Simulation summary

Task: estimate the r2SCAN result for amorphous (Al2O3)0.714(La2O3)0.19(SiO2)0.095 (remark: a learned potential made the glass).
Answer: calculated band gap including tail states 4.26 eV

Q: What does HSE06 give for amorphous (Al2O3)0.32(SiO2)0.419(La2O3)0.174(Y2O3)0.087 (remark: a learned potential made the glass)?
A: The calculated band gap including tail states is 5.58 eV.

Task: estimate the HSE06 result for amorphous Si0.35Ta0.35La0.3O1.012N0.675 (remark: a learned potential made the glass).
Answer: calculated band gap including tail states 3.73 eV

Task: estimate the r2SCAN result for amorphous (SiO2)0.71(Al2O3)0.174(Y2O3)0.116 (remark: a learned potential made the glass).
Answer: calculated band gap including tail states 4.47 eV

Task: estimate the HSE06 result for amorphous (SiO2)0.621(Y2O3)0.248(Al2O3)0.131 (remark: a learned potential made the glass).
Answer: calculated band gap including tail states 5.62 eV

Q: What does HSE06 give for amorphous Si0.595Al0.405O1.307N0.327 (remark: a learned potential made the glass)?
A: The calculated band gap including tail states is 4.59 eV.

Task: estimate the HSE06 result for amorphous (SrO)0.568(SiO2)0.295(Al2O3)0.136 (remark: a learned potential made the glass).
Answer: calculated band gap including tail states 5.09 eV

Q: What does HSE06 give for amorphous (SiO2)0.52(Al2O3)0.254(MgO)0.226 (remark: a learned potential made the glass)?
A: The calculated band gap including tail states is 5.34 eV.

Q: What does HSE06 give for amorphous (MgO)0.65(SiO2)0.35 (remark: a learned potential made the glass)?
A: The calculated band gap including tail states is 5.25 eV.

Q: What does r2SCAN give for amorphous Al0.47Si0.35Y0.18O1.218N0.305 (remark: a learned potential made the glass)?
A: The calculated band gap including tail states is 3.71 eV.

Q: What does HSE06 give for amorphous (SiO2)0.69(Al2O3)0.17(SrO)0.14 (remark: a learned potential made the glass)?
A: The calculated band gap including tail states is 5.72 eV.

Task: estimate the HSE06 result for amorphous La50Si43Ti7 oxide (remark: a learned potential made the glass).
Answer: calculated band gap including tail states 5.25 eV

Q: What does HSE06 give for amorphous Mg50Si50 oxynitride with 16% N (remark: a learned potential made the glass)?
A: The calculated band gap including tail states is 4.21 eV.

Q: What does r2SCAN give for amorphous (Ta2O5)0.419(Al2O3)0.295(La2O3)0.19(SiO2)0.095 (remark: a learned potential made the glass)?
A: The calculated band gap including tail states is 3.91 eV.